Calculated properties

Formula; System; Method; Remark; Initial-state oxygen 1s core-electron binding energy minus its mean value in the film without defects [eV]; Initial-state ΔBE(O 1s) vs. the same atom without the defect [eV]
a-InGaZnO4 (low density, 5.53 g/cc); "O atom (bonded to 3 In and 1 Ga; 3.80 Å from the defect) at interstitial H (charge +1; as a hydroxyl; nearest metals Zn at 2.4 Å, Ga at 2.5 Å, Ga at 2.5 Å, In at 2.6 Å and In at 3.0 Å)"; r²SCAN; "not checked against measurements; a learned potential made the glass; without the cell's charged background, about 0.2 eV higher per unit of positive charge; with the core hole its sign may differ"; -0.15; 0.02